Mg2Au6Zn (space group P42/mnm) by r2SCAN meta-GGA → plasma frequency 6.03 eV, rms Fermi velocity 9.87 ×10⁵ m/s, resistivity times mean free path 14.1 ×10⁻¹⁶ Ω m², lowest plasma frequency 5.52 eV, highest plasma frequency 6.94 eV, resistivity times mean free path along best axis 11.0 ×10⁻¹⁶ Ω m²
Y2VIr4Si3 (space group P-4m2) by r2SCAN meta-GGA → mean Bader basin volume (Y) 14.4 Å³, mean Bader basin volume (V) 10.4 Å³, mean Bader basin volume (Ir) 23.7 Å³, mean Bader basin volume (Si) 11.2 Å³
tetragonal spinel copper manganite by r2SCAN+U → mean Bader basin volume (Cu) 11.6 Å³, mean Bader basin volume (Mn) 7.6 Å³, mean Bader basin volume (O) 11.8 Å³
Mg5Pd4Au (space group #123) by r2SCAN meta-GGA → shear modulus 26.6 GPa, Young's modulus 73.3 GPa, Poisson ratio 0.38, density 7.69 g/cm³, hydrostatic bulk modulus 101 GPa, universal anisotropy index 8.7